Calculated properties

At the r²SCAN level, an Ru atom inserted into amorphous Ge2As3Se5 (q = 0, cell-to-cell mean) (remark: a learned potential made the glass) shows a Bader charge of Ru (at the transition state of migration) of 0.02 e, a net spin moment (at the transition state of migration) of 0.0 μB, a distance from Ru to its nearest atom (at the transition state of migration) of 2.37 Å and a strain energy of the glass (at the transition state of migration) of 1.90 eV. At the r2SCAN on r2SCAN+rVV10 geometries level, a surface Ru atom (bonded to 9 Ru, and to C and W of the adsorbate; level with the adsorbate-free surface's top heavy atom; one of 2 alike) beside the adsorbed product of the step W(CO)6 → W(CO)5* + CO* on adsorbate-free Ru(0001) (θ = 0.99 nm⁻²) (remark: the product may have lower forms) shows a Bader charge of Ru (ground state) of -0.07 e and a Bader charge of Ru (with the core hole, counting its charge) of -0.35 e.